Q: What does DFT-PBEsol give for LaYAl2O6 [I-42m, No. 121] (-3.6% uniaxial strain along [100])?
A: The m_e* is 0.62 m_e.

Task: estimate the B3LYP result for Pb2HfTiO6 [P4mm, No. 99].
Answer: calculated E_g (direct) 4.365 eV